formula; space group; functional; remark; me* [m₀]
LaCaAlTiO6; F-43m, cubic; DFT-PBEsol; doubtful; 1.08